## 3R-WS2 (space group R3m)
LDA (VWN) results
remark: doubtful: it includes the strain energy of another functional's geometry
ΔE relative to 2H: 1.27 meV/atom

## 1T-NbSe2 (space group P-3m1)
MACE-MPA-0 (machine-learned potential) results
remark: doubtful: it includes the strain energy of another functional's geometry
ΔE relative to 2H: 29.99 meV/atom